DFT results

At the HSE06 with spin–orbit coupling level, La₂Ti₂O₅S₂ in #139 shows an intrinsic σ/τ at 900 K of 3.5e-05 ×10¹⁸ per Ω m s.

At the r2SCAN with spin–orbit coupling level, CaPt3O6 in Cmmm (remark: The undoped crystal's own electrons and holes change the coefficient by 10 μV/K or more up to 10¹⁸ per cm³ at 300 K, up to 10²⁰ at 600 K and up to 10²⁰ at 900 K, and the second set's often at heavier doping and lower temperature too. Those values hang on the gap, and on giving electrons and holes the same relaxation time. r2SCAN usually makes a gap too narrow. HSE06 gives these bands a gap of 1.02 eV) shows an intrinsic σ/τ at 300 K of 0.057 ×10¹⁸ per Ω m s, an intrinsic σ/τ at 600 K of 1.6 ×10¹⁸ per Ω m s and an intrinsic σ/τ at 900 K of 5.8 ×10¹⁸ per Ω m s.

According to r2SCAN with spin–orbit coupling, Sr₂CrN₃ in #2 (remark: The undoped crystal's own electrons and holes change the coefficient by 10 μV/K or more up to 10¹⁸ per cm³ at 600 K and up to 10¹⁹ at 900 K, and the second set's often at heavier doping and lower temperature too. Those values, of which some even have their sign reversed, hang on the gap, and on giving electrons and holes the same relaxation time. r2SCAN usually makes a gap too narrow. HSE06 gives these bands a gap of 1.94 eV) has an intrinsic σ/τ at 600 K of 0.0019 ×10¹⁸ per Ω m s and an intrinsic σ/τ at 900 K of 0.055 ×10¹⁸ per Ω m s.

According to r2SCAN with spin–orbit coupling, SrIrIn₄ in #51 (remark: The undoped crystal's own electrons and holes change the coefficient by 10 μV/K or more up to 10²¹ per cm³ at 300 K, up to 10²¹ at 600 K and up to 10²¹ at 900 K, and the second set's often at heavier doping and lower temperature too. Those values hang on the overlap, and on giving electrons and holes the same relaxation time. HSE06 gives these bands no gap) has an undoped electrical conductivity over relaxation time along the c axis at 300 K of 170 ×10¹⁸ per Ω m s, an undoped electrical conductivity over relaxation time along the c axis at 600 K of 170 ×10¹⁸ per Ω m s and an undoped electrical conductivity over relaxation time along the c axis at 900 K of 170 ×10¹⁸ per Ω m s.

According to HSE06 with spin–orbit coupling, TaFeP in #62 has an intrinsic σ/τ at 300 K of 92 ×10¹⁸ per Ω m s, an intrinsic σ/τ at 600 K of 92 ×10¹⁸ per Ω m s and an intrinsic σ/τ at 900 K of 93 ×10¹⁸ per Ω m s.

At the HSE06 with spin–orbit coupling level, α-AuSe in C2/m shows a ratio of electrical conductivity to relaxation time along the highest-conductivity axis at 300 K without doping of 59 ×10¹⁸ per Ω m s, a ratio of electrical conductivity to relaxation time along the highest-conductivity axis at 600 K without doping of 60 ×10¹⁸ per Ω m s, a ratio of electrical conductivity to relaxation time along the highest-conductivity axis at 900 K without doping of 64 ×10¹⁸ per Ω m s, a σ_2/τ (undoped, 300 K) of 52 ×10¹⁸ per Ω m s, a σ_2/τ (undoped, 600 K) of 54 ×10¹⁸ per Ω m s and a σ_2/τ (undoped, 900 K) of 58 ×10¹⁸ per Ω m s.

At the HSE06 with spin–orbit coupling level, SrYAgS₃ in #12 shows a ratio of electrical conductivity to relaxation time along the highest-conductivity axis at 900 K without doping of 0.00014 ×10¹⁸ per Ω m s, a σ_2/τ (undoped, 900 K) of 9.8e-05 ×10¹⁸ per Ω m s and a σ/τ (no doping, third principal direction, T = 900 K) of 2.1e-05 ×10¹⁸ per Ω m s.

At the r2SCAN with spin–orbit coupling level, Na₅NpO₆ in #12 (remark: The undoped crystal's own electrons and holes change the coefficient by 10 μV/K or more up to 10¹⁹ per cm³ at 900 K, and the second set's often at heavier doping and lower temperature too. Those values hang on the gap, and on giving electrons and holes the same relaxation time. r2SCAN usually makes a gap too narrow. HSE06 gives these bands a gap of 2.94 eV; The holes are so heavy that they may hop rather than move in bands, which the calculation assumes) shows a ratio of electrical conductivity to relaxation time along the highest-conductivity axis at 600 K without doping of 9.3e-05 ×10¹⁸ per Ω m s, a ratio of electrical conductivity to relaxation time along the highest-conductivity axis at 900 K without doping of 0.0040 ×10¹⁸ per Ω m s, a σ_2/τ (undoped, 600 K) of 6.7e-05 ×10¹⁸ per Ω m s, a σ_2/τ (undoped, 900 K) of 0.0030 ×10¹⁸ per Ω m s, a σ/τ (no doping, third principal direction, T = 600 K) of 4.7e-05 ×10¹⁸ per Ω m s and a σ/τ (no doping, third principal direction, T = 900 K) of 0.0026 ×10¹⁸ per Ω m s.